HfO6Pb2Sn (space group I4/m) (-1.6% biaxial strain in the (100) plane) was studied in PBEsol, where its calculated smallest direct gap equals 2.440 eV.
Within r2SCAN+rVV10, Hg2STe (space group P-4m2) (+0.5% uniaxial strain along [001]) is found to have an energy relative to the unstrained cell of 0.054 meV/atom and a uniaxial stress, positive in tension of 0.109 GPa.
Within MACE-MPA-0 (machine-learned potential), CaFeNbO6Sr (space group F-43m) is found to have a volume of 13 Å³ per atom.
Within PBE+U, EuCu4Ga8 (space group Fmmm) is found to have a formation energy of -0.2 eV per atom.
Within rSCAN, AlInNSb (space group R3m) is found to have a volume of 22 Å³ per atom.
Within r2SCAN+rVV10, HgSe3Te3Zn5 (space group P3m1) is found to have a formation energy of -0.6 eV per atom.
β-silicon carbide (-0.5% biaxial strain in the (001) plane) was studied in PBEsol, where its lowest optical phonon at the zone centre (negative if imaginary) equals 791.6 cm⁻¹, its mean electronic relative permittivity equals 7.053, its long-wavelength refractive index (mean over directions) equals 2.656 and its birefringence (extraordinary less ordinary index) equals 0.007. As measured, unstrained SiC (3C, F-43m) has an electronic permittivity of 6.5. As measured, unstrained SiC (hexagonal (synthetic moissanite), P63mc) has a size of the birefringence of 0.043 (single crystal, at 589 nm). As measured, unstrained SiC (β (zincblende), F-43m) has a refractive index of 2.64.
Within LDA, LaNaNi4Si2 (space group P-6m2) is found to have a volume of 16 Å³ per atom.